Simulation summary

When an interstitial nitrogen atom in tungstia [P2₁/c, no. 14] is calculated with DFT-r2SCAN (remark: the spin is unsure; a lower state may be missing), the unpaired electrons (charge +3) is 0.0, the unpaired electrons (charge +1) is 0.0, the unpaired electrons (charge 0) is 1 and the local moment on the N atom (charge 0, in its PAW sphere) is 0.33 μB. When substitutional copper on the silicon site in 3C-carborundum [F4̄3m, no. 216] is calculated with DFT-r2SCAN (remark: the spin is unsure), the unpaired electrons (charge 0) is 3, the unpaired electrons (charge -1) is 2, the unpaired electrons (charge -2) is 1, the local moment on the Cu atom (charge 0, in its PAW sphere) is 0.66 μB, the local moment on the Cu atom (charge -1, in its PAW sphere) is 0.54 μB and the local moment on the Cu atom (charge -2, in its PAW sphere) is 0.35 μB. When an interstitial nitrogen atom in α-gallium sesquioxide is calculated with DFT-r2SCAN (remark: the spin is unsure; a lower state may be missing), the unpaired electrons (charge +5) is 0.0, the unpaired electrons (charge +3) is 0.0, the unpaired electrons (charge +1) is 2, the unpaired electrons (charge 0) is 1, the unpaired electrons (charge -1) is 0.0 and the local moment on the N atom (charge +1, in its PAW sphere) is 0.84 μB. When substitutional silicon on the calcium site in fluorite calcium difluoride is calculated with DFT-r2SCAN, the unpaired electrons (charge +2) is 0.0, the unpaired electrons (charge 0) is 0.0, the unpaired electrons (charge -1) is 1, the unpaired electrons (charge -2) is 0.0, the unpaired electrons (charge -3) is 1 and the unpaired electrons (charge -4) is 0.0. We ran DFT-r2SCAN on substitutional phosphorus on the aluminum site in Al₃N₄Y [Cm, no. 8] (an ordered alloy, on the 2a site with 4 N neighbours at a mean 1.96 Å) and found that its unpaired electrons (charge +2) is 0.0, its unpaired electrons (charge 0) is 0.0, its unpaired electrons (charge -2) is 0.0, its unpaired electrons (charge -3) is 1 and its local moment on the P atom (charge -3, in its PAW sphere) is 0.28 μB. We ran DFT-r2SCAN on a substitutional nickel impurity in diamond (carbon) and found that its unpaired electrons (charge +2) is 0.0, its unpaired electrons (charge +1) is 1, its unpaired electrons (charge -1) is 3, its unpaired electrons (charge -2) is 2, its local moment on the Ni atom (charge +1, in its PAW sphere) is 0.39 μB and its local moment on the Ni atom (charge -1, in its PAW sphere) is 1.40 μB. When substitutional silicon on the nitrogen site in Al₇GaN₈ [Cm, no. 8] (an ordered alloy, on the 2a site with 3 Al + 1 Ga neighbours at a mean 1.91 Å) is calculated with DFT-r2SCAN (remark: the spin is unsure), the unpaired electrons (charge +5) is 0.0, the unpaired electrons (charge +3) is 0.0, the unpaired electrons (charge +2) is 3, the unpaired electrons (charge +1) is 2, the unpaired electrons (charge 0) is 1 and the unpaired electrons (charge -1) is 0.0. We ran DFT-r2SCAN on substitutional zinc on the silicon site in beta-trisilicon tetranitride [P6₃/m, no. 176] (remark: the spin is unsure) and found that its unpaired electrons (charge 0) is 2, its unpaired electrons (charge -1) is 1, its unpaired electrons (charge -2) is 0.0, its local moment on the Zn atom (charge 0, in its PAW sphere) is 0.05 μB and its local moment on the Zn atom (charge -1, in its PAW sphere) is 0.02 μB.